First-principles data

With HSE06@PBE, we obtain for InGa3P2As2 (Cm) a calculated direct band gap of 1.457 eV.
With rev-vdW-DF2, we obtain for scandium(III) selenide (P-3m1) a reciprocal of the direction-averaged inverse hole effective mass of 0.645 m_0, a shear modulus (VRH average) of 14.61 GPa, a Young's modulus (Voigt–Reuss–Hill average) of 38.36 GPa, a stiffness matrix element C11 of 97.26 GPa and a stiffness matrix element C12 of 24.86 GPa.
With PBEsol, we obtain for neutral O at an interstitial site in Pt3Ni5 (Cmmm) (32-site supercell) a mean density of states in a window of roughly ±0.4 eV centred on EF of 1.507 states/eV per atom, a spin polarization ratio near the Fermi energy of -38.75 % and a largest on-site spin moment of 0.702 μ_B.
Calculations on the (100) Sr2TaO4 surface (I4/mmm) (6.0-Å-thick slab) with PBEsol yield a mean density of states in a window of roughly ±0.2 eV centred on EF of 0.350 states/eV per atom.
With vdW-DF-cx, we obtain for the (001) Mn2VS4 surface (C2/m) (10.4-Å-thick slab) a WF of 4.9 eV.
Calculations on the (100) AgCuIn2Te4 surface (I-42m) (9.5-Å-thick slab) with r²SCAN yield a valence band maximum below the vacuum level of 5.2 eV.
With r²SCAN, we obtain for the (10-10) MoCo5 surface (P-62m) (11.3-Å-thick slab) (remark: doubtful) a mean distance to the closest neighbouring atom of 2.442 Å, a separation of the film's two opposite outermost atomic planes of 10.02 Å and a shortest interatomic distance d_min of 2.353 Å.
With MACE-MPA-0 (machine-learned potential), we obtain for TaNbNi (Fddd) a shear modulus (VRH average) of 56.40 GPa, a Young's modulus (Voigt–Reuss–Hill average) of 155.2 GPa, a Hill-averaged Poisson ratio of 0.376, a speed of sound (longitudinal, polycrystalline) of 4.965 km/s, a polycrystalline transverse sound velocity of 2.214 km/s and a ΘD (elastic) of 295.1 K.